Calculated properties

Formula; Space group; Case; Theory; Remark; Result
ordered Hf0.5Ti0.5S3; Pm; -; r2SCAN+rVV10 and r2SCAN; signs depend on the cell's orientation; "piezoelectric strain coefficient d31 -0.4 pC/N; piezoelectric strain coefficient d32 -0.1 pC/N; piezoelectric strain coefficient d33 2.0 pC/N; piezoelectric strain coefficient d35 -0.3 pC/N"
LiYS2; R-3m; -; DFT-r2SCAN; without LO-TO splitting; highest optical phonon frequency at Γ 312 1/cm
K3Cu3As2; R-3m; electrons as charge carriers; r2SCAN with spin–orbit coupling; -; "Seebeck coefficient at 600 K and a carrier concentration of 1e+18 cm⁻³ -629 μV K⁻¹; Seebeck coefficient at 600 K and a carrier concentration of 1e+19 cm⁻³ -432 μV K⁻¹; Seebeck coefficient at 600 K and a carrier concentration of 1e+20 cm⁻³ -240 μV K⁻¹; Seebeck coefficient at 600 K and a carrier concentration of 1e+21 cm⁻³ -89 μV K⁻¹"
Ba3ScTe5; P63/mcm; -; r2SCAN with spin–orbit coupling; The undoped crystal's own electrons and holes change the coefficient by 10 μV/K or more up to 10²⁰ per cm³ at 300 K, up to 10²¹ at 600 K and up to 10²¹ at 900 K, and the second set's often at heavier doping and lower temperature too. Those values, of which some even have their sign reversed, hang on the overlap, and on giving electrons and holes the same relaxation time. r2SCAN can close a real gap. HSE06 gives these bands no gap; "a-axis electrical conductivity per relaxation time σ/τ of the undoped material at 300 K 0.55 ×10¹⁸ per Ω m s; a-axis electrical conductivity per relaxation time σ/τ of the undoped material at 600 K 0.38 ×10¹⁸ per Ω m s; a-axis electrical conductivity per relaxation time σ/τ of the undoped material at 900 K 0.32 ×10¹⁸ per Ω m s; undoped electrical conductivity over relaxation time along the c axis at 300 K 410 ×10¹⁸ per Ω m s; undoped electrical conductivity over relaxation time along the c axis at 600 K 420 ×10¹⁸ per Ω m s; undoped electrical conductivity over relaxation time along the c axis at 900 K 410 ×10¹⁸ per Ω m s"